Simulation summary

compound, system, method, remark, mean size of the quadrupole coupling C_Q of ¹¹⁵In (mean over 8 quenched samples) [MHz], mean size of the quadrupole coupling C_Q of ¹¹⁵In (lowest of 8 quenched samples) [MHz], mean size of the quadrupole coupling C_Q of ¹¹⁵In (highest of 8 quenched samples) [MHz], scatter (1σ) of the mean size of the quadrupole coupling C_Q of ¹¹⁵In (over 8 quenched samples) [MHz]
amorphous In-Ga-Zn oxide (In:Ga:Zn = 2:3:1), defect-free, r2SCAN, "such values missed their lab check, which had only other elements; a learned potential made the glass", 204, 191, 220, 11